First-principles data

Formula	Space group	System	Method	Result
Sc-Pd-Zn compound ScPdZn	P6̄2m	(303̄2) facet	r²SCAN	surface energy per unit area 1.3 J m⁻²
SnTaS2	P63/mmc	-	r²SCAN	E_form -0.9 eV atom⁻¹